Calculated properties

LaPb (space group #141), (001) surface, 5.5 Å film
functional: PBEsol
D(E) averaged from about 0.2 eV below to about 0.2 eV above E_F: 1.200 states/eV per atom

Mg2Pd2Ga3 (space group #12), (001) surface, 18.6 Å film
functional: HSE06
D(E) averaged from about 0.2 eV below to about 0.2 eV above E_F: 0.279 states/eV per atom

W2CoPt (space group I4/mmm), (100) surface, 9.4 Å film
functional: PBEsol
D(E) averaged from about 0.2 eV below to about 0.2 eV above E_F: 0.923 states/eV per atom

Sc4S (space group R-3m), (10-11) surface, 11.7 Å film
functional: r2SCAN
D(E) averaged from about 0.2 eV below to about 0.2 eV above E_F: 1.069 states/eV per atom